DFT results

compound & symmetry & system & theory & remark & result & experimental value \\
\hline
CsRbSe & #129 & (1+1) SL & GGA-PBEsol & - & mean atomic volume 44.7 Å^3/atom & - \\
SnSi & R-3m & - & SCAN & doubtful: it includes the strain energy of another functional's geometry & formation energy per atom 0.26 eV per atom & - \\
ordered ZnTe0.25S0.25Se0.5 & #156 & (1+1) SL & PBE+D3 & - & formation energy per atom -0.67 eV per atom & - \\
WSeTe & - & atomically thin sheet, bilayer, 0° twist, Te atop Se & rev-vdW-DF2 & doubtful & conduction band minimum below the vacuum level 4.67 eV & - \\
V2TaTiC4 & #13 & (2+2) SL & GGA-PBE & - & calculated Eg 0.00 eV & - \\
MoSTe & - & sheet, two layers, parallel, Te over a hollow & HSE & - & calculated Eg 0.39 eV & - \\
Cu2CoSn & #63 & - & r²SCAN & doubtful & net magnetization 0.39 μB per atom & - \\
MnSSe & #10 & - & LDA (VWN) & - & net magnetization 0.88 μB per atom & - \\
LiScSeS & P-6m2 & 3 + 3 superlattice & PET-MAD-S 1.6 (machine-learned potential) & - & mean atomic volume 22.4 Å^3/atom & - \\
KNaH2O2 & Pm & - & MACE-MPA-0 (machine-learned potential) & - & Hill shear modulus 6.83 GPa; polycrystalline Young's modulus (Hill) 16.97 GPa; highest phonon frequency at q = 0 for the cell used in the calculation 3715 cm^-1 & - \\
2H-WSe2 & - & - & GW (G0W0@LDA) & doubtful & calculated Eg 1.20 eV & band gap 1.22 eV (indirect) \\
SnSSe & - & sheet, two layers, turned 180°, Se over Se & r2SCAN+D3(BJ) & - & binding energy per unit area between the two layers 0.277 J/m^2 & - \\
BaLaAl2Si2 & #183 & (1+1) SL & r²SCAN & - & D(E) averaged from about 0.4 eV below to about 0.4 eV above EF 0.478 states/eV per atom & - \\
ZrS2 & - & atomically thin sheet, bilayer, 0° twist, S atop Zr & DFT-LDA & - & binding energy per unit area between the two layers 0.226 J/m^2 & - \\
InGaSeS & Pm & 1 + 1 superlattice & GGA-PBEsol & - & direction-averaged hole mass mh (harmonic mean) 0.426 m₀ & - \\
HfCo2Ge & #123 & - & r²SCAN & doubtful: it includes the strain energy of another functional's geometry & formation energy per atom -0.14 eV per atom & - \\